Simulation summary

Calculations on Y3Ag2Al (space group P4/mmm) with r²SCAN+SOC yield an average DOS within approximately ±0.4 eV of the Fermi level of 0.595 states/eV per atom. With r2SCAN, we obtain for NiPd3Zn4As4 (space group P-43m, no. 215) an average DOS within approximately ±0.4 eV of the Fermi level of 0.310 states/eV per atom and a highest phonon frequency at q = 0 for the cell used in the calculation of 231.3 1/cm. With r²SCAN-L, we obtain for TaMoIr10 (space group C2/m, no. 12) an average DOS within approximately ±0.4 eV of the Fermi level of 0.696 states/eV per atom. Calculations on InSnBi (space group Cm, no. 8) with LDA yield an average DOS within approximately ±0.4 eV of the Fermi level of 0.528 states/eV per atom.